Task: estimate the PBEsol+D3(BJ) result for NaCdSbS3 (C2/c) (remark: doubtful: it includes the strain energy of another functional's geometry).
Answer: formation enthalpy -0.7 eV atom⁻¹

Q: What does rVV10 give for a sheet of CuB2C8N8 (C2/m) (1 layer)?
A: The E_vac − E_CBM is 8.0 eV.

Q: What does revTPSS give for K4ZnAsP (R3m)?
A: The mixing energy relative to K4ZnP2 and K4ZnAs2 in the R-3m structure is 0.703 meV per atom.

Task: estimate the DFT-r2SCAN result for Zn2Al3MnS8 (R-3m).
Answer: formation enthalpy -1.1 eV atom⁻¹

Task: estimate the PBEsol+SOC result for a Se-for-I substitution (SeI) in cubic lithium iodide (1 in 27) (remark: doubtful).
Answer: net magnetic moment of the simulation cell (spin only) 0.197 μ_B, largest atomic spin magnetic moment 0.056 μ_B and largest orbital moment magnitude on any atom 0.034 μ_B

Task: estimate the DFT-r2SCAN result for Sb substituting for Si (site 3 of 3) in Nb5Si3 (Fmmm) (1 in 12).
Answer: electronic DOS in a window of about ±0.4 eV centered on the Fermi energy 0.435 states/eV per atom

Task: estimate the DFT-PBEsol result for a (100)-oriented surface of CaRh2Ge2 (P4/nmm) (6.3 Å film).
Answer: surface energy σ 1.3 J m-2

Task: estimate the DFT (LDA) result for a (11-20)-oriented surface of SrCuAs (P63/mmc) (8.4 Å film) (remark: doubtful: it includes the strain energy of another functional's geometry).
Answer: surface energy σ 1.0 J m-2